| Compound | Symmetry | System | Functional | Remark | Result | expt. |
|---|---|---|---|---|---|---|
| Na2H2P2O7·6H2O | C2/c | (1 1 1) surface plane | r2SCAN+rVV10 | - | surface energy 0.41 J/m² | - |
| Ba2CoO4 | Pnma | - | HSE06 | - | calculated min. direct gap 3.19 eV | - |
| NaGdTi2O6 | Pmn2_1 | - | HSE06 | the magnetic order is undecided | net magnetization 0.70 μB per atom | - |
| Ca2NF | R-3m | - | HSE06 | - | calculated VBM–CBM gap 3.10 eV | - |
| cubic double perovskite Sr2AlSbO6 | - | - | r2SCAN | - | shear modulus G 118 GPa; modulus of elasticity in tension 290 GPa | - |
| Be2TeSe | P-4m2 | - | HSE06 | - | calculated min. direct gap 2.62 eV; calculated SOC-corrected band gap 2.36 eV | - |
| Pb8Ti8O23 | Pm | - | r2SCAN+U | - | volume per atom 13.3 Å3/atom | - |
| Na2Ni3O5 | P-1 | - | r2SCAN+U | - | calculated density 5.24 g/cm3; energy relative to competing phases 11 meV/atom | - |
| Sc2(CN2)3 | R-3c | - | r2SCAN | - | shear modulus G 31.6 GPa; modulus of elasticity in tension 85 GPa | - |
| LiPtBi | F-43m | - | MS2 | - | volume per atom 20.7 Å3/atom | - |
| monoclinic Y2O3 | C2/m | (4 0 1) surface plane | r2SCAN | - | surface energy 1.07 J/m² | Y2O3 (monoclinic, C2/m): mean surface energy = 2.78 J/m² (surface enthalpy) |
| ZrAsTe | Immm | (0 1 1) surface plane | r2SCAN+rVV10 | - | surface energy 0.54 J/m² | - |
| ThCo2Ni3 | Cmmm | (1 1 0) surface plane | r2SCAN | - | surface energy 2.02 J/m² | - |
| BaZr(BO3)2 | R-3c | - | G0W0 with spin-orbit coupling | - | calculated VBM–CBM gap 7.27 eV | - |
| TiV2O7 | Pa-3 | - | HSE06 | - | calculated VBM–CBM gap 3.49 eV | - |
| VMn2B4 | Immm | (001) surface | r2SCAN | - | surface energy 2.39 J/m² | - |
| BaCu3O4 | Cmmm | - | r2SCAN | - | calculated density 5.45 g/cm3; energy relative to competing phases 11 meV/atom; atomization energy per atom 4.44 eV/atom | - |
| NiV2Te2O10 | P-1 | - | r2SCAN+U, under hydrostatic pressure | - | bulk modulus from hydrostatic compression 65 GPa | - |
| AgMg2GaTe4 | I-42m | - | r2SCAN+rVV10 | - | calculated density 4.81 g/cm3; energy relative to competing phases 15 meV/atom; atomization energy per atom 3.13 eV/atom | - |
| Th2Tc2C3 | C2/m | - | r2SCAN | - | K_0 164 GPa | - |
| Li3N | P6/mmm | - | diffusion Monte Carlo on cohesion (with LDA's fixed nodes, against r2SCAN) | - | DMC correction to the cohesive energy 0.02 eV/atom | - |
| TiTa3C4 | Pm-3m | - | r2SCAN | - | enthalpy of formation -0.81 eV/atom | - |
| CuZn2AlSe4 | I-42m | - | r2SCAN | - | K_0 68 GPa | - |
| Rb2MoS4 | Pnma | (001) surface | r2SCAN+rVV10 | - | E_vac − E_VBM 5.17 eV | - |